CuInP2S6-type CuGaP2S6 monolayer, upward-pointing dipole, relaxed from a polar starting structure by PBEsol (remark: the same calculation in r2SCAN+rVV10 missed its lab check; another form is lower than the polar one) -> height of the mobile cation above the layer's middle 1.329 Å